Calculated properties

nickel palladium platinum germanide (NiPdPt₆Ge₄) [Pm] / DFT (LDA) (remark: doubtful: it includes the strain energy of another functional's geometry) / energy of mixing from PdPt3Ge2 and NiPt3Ge2 in the Pmc21 structure 4.580 meV/atom